First-principles data

[r2SCAN] Sr2LuFeO5 (Ima2): largest on-site spin moment = 3.920 μ_B